Simulation summary

formula & space group & method & remark & result \\
\hline
tetragonal MgZr2Tl & P4/mmm & r2SCAN meta-GGA & the magnetic order is undecided & magnetic moment 0.0 μB/atom \\
trigonal WMo2Se4S2 & P3m1 & r²SCAN+D4, averaged at 300 K & - & mean hole mass 0.91 mₑ \\